DFT results

Compound; Symmetry; System; Functional; Remark; Result
tetragonal zirconium tantalum silicide (ZrTa2Si2); P4/mbm, tetragonal; (101) slab, 9.3-Å-thick slab; SOGGA; doubtful: it includes the strain energy of another functional's geometry; surface energy 3.0 J m-2
NbW2MoTe8; P3m1; neutral Mo-on-W antisite (site 1 of 2), 36-atom cell, from the pure elements; SevenNet-0 (machine-learned potential); doubtful: it includes the strain energy of another functional's geometry; formation enthalpy -0.5 eV
tetragonal La4AgIn intermetallic; P4/mmm, tetragonal; (110) slab, 8.3-Å-thick slab; DFT (PBEsol); -; work function 3.2 eV
FeCo8; C2/m; -; DFT (PBEsol); -; "density of states within about 0.4 eV of the Fermi energy 1.113 states/eV per atom; degree of spin polarisation around E_F -53.88 %; largest local magnetic moment (spin contribution) 2.580 μ_B"
L12 TiRh3; -; As_Ti center, on 1 of 8 sublattice sites; optPBE-vdW; -; density of states within about 0.4 eV of the Fermi energy 0.849 states/eV per atom
trigonal Zr3PtNiAuZn3; P3, trigonal; neutral Au_Zr center, 27-atom supercell, referenced to the pure elements; r2SCAN+SOC; doubtful: it includes the strain energy of another functional's geometry; formation enthalpy 1.8 eV
tetragonal yttrium gallium aluminum nitride (YGaAl6N8); P-42m, tetragonal; neutral V_Al center (site 1 of 3), 32-atom supercell, referenced to the pure elements; mBEEF; doubtful: it includes the strain energy of another functional's geometry; formation enthalpy 7.5 eV
monoclinic In6N5As; Cm, monoclinic; neutral H_i center, 36-atom supercell, referenced to the pure elements; SevenNet-l3i5 (machine-learned potential); -; formation enthalpy 0.0 eV
orthorhombic barium strontium vanadium oxide (BaSrVO4); Cmcm, orthorhombic; -; hybrid DFT (HSE06); -; largest local magnetic moment (spin contribution) 0.950 μ_B
Tl2ZnI4; P21; neutral Zn vacancy, 28-atom cell, from the pure elements; PET-MAD-S 1.6 (machine-learned potential); -; formation enthalpy 3.3 eV
triclinic barium tungsten nitride (BaWN3); P1, triclinic; C_N center (site 5 of 6), on 1 of 18 sublattice sites; hybrid DFT (HSE06); doubtful: it includes the strain energy of another functional's geometry; substitution energy E_sub 1.2 eV
rhombohedral magnesium gallium tin oxide (MgGa2SnO6); R3, rhombohedral; neutral V_Mg center, periodic cell with 40 atoms; DFT (r2SCAN); -; "mean radial shift ⟨Δr⟩ of the defect's first neighbours (negative if inward) 0.123 Å; maximum change in position of a host atom 0.257 Å"
trigonal AgZn7Ga4 intermetallic; P-3m1, trigonal; -; r2SCAN+D3(BJ); -; density of states within about 0.4 eV of the Fermi energy 0.286 states/eV per atom
monoclinic RbTaSBr4; C2, monoclinic; neutral V_Br center (3-fold site), 28-atom supercell, referenced to the pure elements; rVV10; -; formation enthalpy 2.9 eV
rhombohedral BaSrNCl(11-20) slab; R3m, rhombohedral; 3.9-Å-thick slab; optB88-vdW; -; IP 2.8 eV
rhombohedral K3Na3AsP2H3; R3, rhombohedral; -; DFT (PBEsol); -; "v_L (polycrystal) 3.911 km s⁻¹; shear sound speed (polycrystalline) 2.146 km s⁻¹; Debye temperature derived from elastic moduli 251.0 K"
tetragonal YNbSn intermetallic; P4/nmm, tetragonal; -; DFT (r2SCAN); -; volume 24 Å³/atom
MgScNi intermetallic; -; (001) surface slab, ca. 8 Å thick, in the ordered crystal's own setting, outermost Mg sites occupied by Zn; DFT (LDA); -; density of states within about 0.2 eV of the Fermi energy 0.887 states/eV per atom
orthorhombic Ti3AuAl2 intermetallic; Cmmm, orthorhombic; (010) slab, 5.9-Å-thick slab; MS-PBEl; -; density of states within about 0.2 eV of the Fermi energy 1.283 states/eV per atom
Ir2NiO6; P42/mnm; (101) surface, 8.0 Å film; DFT (PBEsol); -; "density of states within about 0.2 eV of the Fermi energy 0.554 states/eV per atom; degree of spin polarisation around E_F -13.00 %; largest local magnetic moment (spin contribution) 0.468 μ_B"
tetragonal magnesium manganese copper sulfide (MgMnCu2S4); I-42m, tetragonal; (100) slab, 10.6-Å-thick slab; DFT (PBEsol); -; work function 5.1 eV
hexagonal ordered YTe0.5Se0.5(11-20) slab; P63/mmc, hexagonal; 10.2-Å-thick slab; DFT (PBEsol); -; "average nearest-neighbor distance 2.809 Å; distance between the top and bottom atomic planes of the slab 8.540 Å; shortest interatomic contact 2.697 Å"
tetragonal La2AgSn2 intermetallic; P4/mbm, tetragonal; -; hybrid DFT (HSE06); -; density of states within about 0.2 eV of the Fermi energy 0.500 states/eV per atom
orthorhombic RuCoAl2 intermetallic; Pmm2, orthorhombic; neutral V_Ru center (next to 8 Al), periodic cell with 24 atoms; MS-PBEl; -; density of states within about 0.4 eV of the Fermi energy 0.458 states/eV per atom
rhombohedral Co4NiCu2 intermetallic; R3m, rhombohedral; -; DFT (r2SCAN); -; "lattice parameter along the a axis 2.471 Å; c-axis lattice parameter 43.51 Å"
orthorhombic ordered TiTa0.5Nb0.5C2; Pmmm, orthorhombic; -; DFT (r2SCAN); -; density of states within about 0.4 eV of the Fermi energy 0.263 states/eV per atom
tetragonal calcium tin sulfide (CaSn2S3); I4/mmm, tetragonal; (110) slab, 8.6-Å-thick slab; optPBE-vdW; -; IP 4.2 eV
orthorhombic yttrium manganese germanide (YMn2Ge2); Fmmm, orthorhombic; -; v2-sregTM; -; total magnetic moment per atom 0.8 Bohr magnetons per atom
orthorhombic W4Mn5Cr3Ge2Si2; Fmm2, orthorhombic; -; DFT (r2SCAN); doubtful: a missing or small moment may come from starting with too little spin, or none; mixing energy relative to W2Mn4GeSi and W2Cr4GeSi in the P4/mmm structure 41.98 meV per atom
Zr8C4O3; C2/m; -; DFT (r2SCAN); -; "lattice parameter along the a axis 9.283 Å; b 9.326 Å; c-axis lattice parameter 6.561 Å"
tetragonal ZrTi2Mo intermetallic; P4/mmm, tetragonal; -; mBEEF; -; density of states within about 0.4 eV of the Fermi energy 1.412 states/eV per atom
TaWMo2S8; Pm; neutral Mo-on-S antisite (site 5 of 8), 24-atom cell, from the pure elements; vdW-DF-cx; doubtful: it includes the strain energy of another functional's geometry; formation enthalpy 4.8 eV